First-principles data

Formula, Symmetry, Theory, Theoretical lowest direct bandgap [eV]
LiNbMoO6, Pc, HSE, 3.40